crystal & symmetry & system & theory & atomic volume [A^3/atom] \\
\hline
orthorhombic W$_{3}$Mo$_{2}$ & Fmmm & +1.5% strain applied along the [001] axis & DFT-PBEsol & 15.7 \\
orthorhombic In$_{3}$TlAl$_{2}$Sb$_{6}$ & Pmm2 & - & PET-MAD-S 1.6 (machine-learned potential) & 33.4 \\
monoclinic Au$_{8}$Zn$_{2}$Tl & C2/m & - & DFT (r2SCAN) & 18.1 \\
tetragonal LaVS$_{4}$ & I4$_{1}$/a & - & DFT (r2SCAN) & 23.8 \\
tetragonal CoGeOS & P4/nmm & - & rev-vdW-DF2 & 17.0 \\
trigonal Ga$_{2}$B$_{2}$As$_{3}$Sb & P3m1 & - & hybrid DFT (HSE06) & 19.2 \\
tetragonal LuGa$_{2}$Al$_{2}$ & I4/mmm & - & DFT-PBEsol & 18.2 \\
NbMo15 & Pm-3m & - & DFT (r2SCAN) & 15.7 \\
V3Mn2Al & P4/mmm & - & hybrid DFT (HSE06) & 12.3 \\
orthorhombic BaAlInPo$_{4}$ & I222 & - & DFT-PBEsol & 37.3 \\
AgNa2AsS4 & Pmn21 & - & DFT-PBEsol & 24.4 \\
tetragonal Cu$_{12}$In$_{3}$Sn & P4/mmm & - & DFT-PBEsol & 13.6 \\
Rb3KZn2Pb2 & Pm & -0.75% biaxial strain in the (001) plane & DFT-PBEsol & 37.9 \\
monoclinic BaZrSnO$_{5}$ & C2/c & - & MACE-MPA-0 (machine-learned potential) & 16.9 \\
CsBrF2 & P63/mmc & - & WC & 31.4 \\
trigonal BaMg$_{2}$AsBi & P3m1 & ordered, space group Cm, 50% unlike pairs & DFT (r2SCAN) & 30.5 \\